DFT results

Q: What does DD-r2SCAN give for copper substituting for silicon (Cu_Si) in 4H-CSi (lowest-energy structure taken separately for each charge) (remark: not checked against measurements)?
A: The relaxation volume (charge state -1, electron reservoir at the VBM) is 3.8 Å³, the relaxation volume for q = -1, E_F at the CBM is 3.3 Å³, the formation energy shift per percent of tensile biaxial (001) strain, q = -1, at E_F = E_V is 0 meV/% and the rate of change of formation energy with axial tensile strain, stress applied along [100] only, charge -1, electron chemical potential at the valence band maximum is 0 meV/%.